First-principles data

[GGA-PBEsol] Ra2SrCd6As6 [P-31m]: mixing enthalpy with respect to P-3m1 RaCd2As2 and P-3m1 SrCd2As2 = 9.866 meV/atom